DFT results

gaseous VBr3, name: vanadium tribromide by ωB97X-D3(BJ) -> zero point energy (ZPE) 0.074 eV
gaseous HfCp(NMe2)2, name: (cyclopentadienyl)bis(dimethylamido)hafnium by ωB97X-D3(BJ) -> zero point energy (ZPE) 6.754 eV
gaseous Si(NH2)4, name: tetraaminosilane by ωB97X-D3(BJ) -> zero point energy (ZPE) 2.904 eV
gaseous CuI2⁻, singlet, anion of: copper diiodide by ωB97X-D3(BJ) -> zero point energy (ZPE) 0.035 eV
gaseous GeF4(OMe2)⁻, doublet, in loosely held pieces, anion of: (dimethyl ether)tetrafluorogermanium by ωB97X-D3(BJ) -> zero point energy (ZPE) 2.417 eV
gaseous SFCl⁻, doublet, anion of: chlorofluorosulfur by ωB97X-D3(BJ) -> zero point energy (ZPE) 0.053 eV
gaseous Rh(C5Me5)(CO)2, name: dicarbonyl(pentamethylcyclopentadienyl)rhodium by ωB97X-D3(BJ) -> zero point energy (ZPE) 6.558 eV
gaseous SnMe3Ph⁺, doublet, cation of: trimethyl(phenyl)tin by ωB97X-D3(BJ) -> zero point energy (ZPE) 5.396 eV
gaseous Cu(acac)(NCMe), name: (acetonitrile)(acetylacetonato)copper by ωB97X-D3(BJ) -> zero point energy (ZPE) 4.359 eV
gaseous c-C4F8, name: octafluorocyclobutane by ωB97X-D3(BJ) -> zero point energy (ZPE) 1.313 eV
gaseous MoCpMe2⁻, triplet, anion of: (cyclopentadienyl)dimethylmolybdenum by ωB97X-D3(BJ) (remark: a ground state's spin is unsure) -> zero point energy (ZPE) 4.153 eV
gaseous TiEtCl⁺, doublet, cation of: chloro(ethyl)titanium by ωB97X-D3(BJ) -> zero point energy (ZPE) 1.759 eV
gaseous PHBr2, name: dibromophosphine by ωB97X-D3(BJ) -> zero point energy (ZPE) 0.319 eV
gaseous WCp(CO)2(NO)⁻, doublet, anion of: dicarbonyl(cyclopentadienyl)(nitrosyl)tungsten by ωB97X-D3(BJ) -> zero point energy (ZPE) 2.931 eV
gaseous WF5(OtBu)⁻, doublet, anion of: (tert-butoxo)pentafluorotungsten by ωB97X-D3(BJ) -> zero point energy (ZPE) 3.726 eV
gaseous SiCl(NH2)3⁻, doublet, in loosely held pieces, anion of: triaminochlorosilane by ωB97X-D3(BJ) (remark: the ion is at best metastable) -> zero point energy (ZPE) 2.173 eV
gaseous SeOF⁻, singlet, anion of: fluorooxoselenium by ωB97X-D3(BJ) -> zero point energy (ZPE) 0.102 eV
gaseous YMe3⁺, doublet, cation of: trimethylyttrium by ωB97X-D3(BJ) -> zero point energy (ZPE) 2.695 eV
gaseous OsOF2⁺, doublet, cation of: difluorooxoosmium by ωB97X-D3(BJ) -> zero point energy (ZPE) 0.208 eV
gaseous MoF4(NH2), name: amidotetrafluoromolybdenum by ωB97X-D3(BJ) -> zero point energy (ZPE) 0.975 eV, lowest harmonic vibrational frequency 138 cm^-1, highest harmonic frequency 3674 cm^-1
gaseous CCl2I⁺, singlet, cation of: dichloroiodomethyl radical by ωB97X-D3(BJ) -> zero point energy (ZPE) 0.211 eV
gaseous TiF4(CO)⁻, doublet, anion of: carbonyltetrafluorotitanium by ωB97X-D3(BJ) -> zero point energy (ZPE) 0.367 eV, highest harmonic frequency 2225 cm^-1
gaseous AlH3(C2H4)⁻, doublet, anion of: (ethylene)trihydridoaluminium by ωB97X-D3(BJ) -> zero point energy (ZPE) 1.882 eV
gaseous ZrOF⁻, singlet, anion of: fluorooxozirconium by ωB97X-D3(BJ) -> zero point energy (ZPE) 0.106 eV